DFT results

| crystal | space group | case | theory | result |
|---|---|---|---|---|
| Lu$_4$FeCo$_3$C$_4$ | Pmmm | double counting: fixed, bands: r2scan, kelvin: 600 | r²SCAN+DMFT at 600 K with a fixed double counting | magnetic ions' share of the states at the poorer edge of the gap by DMFT, taken as 0 if there is no gap or a wide band sets it 0.00 % |
| Be$_3$Al$_2$C$_3$ | P3m1 | (11$\bar{2}$0) face | r²SCAN | surface energy 1.94 J/m2 |